| compound | case | functional | remark | mean optical permittivity |
|---|---|---|---|---|
| HfO₂ with the monoclinic P21/c structure and 18.8% cationic substitution by Sn | fully relaxed, single Hf₂₆Sn₆O₆₄ SQS | PBEsol | not checked against measurements | 4.96 |
| t-phase ZrO₂ (P42/nmc) with 18.8% Lu (cation-site basis) and 4.69% compensating O vacancies (O-site basis) | fully relaxed, single Zr₂₆Lu₆O₆₁ SQS | r2SCAN+rVV10 | not checked against measurements; nearer to cubic than to tetragonal | 4.88 |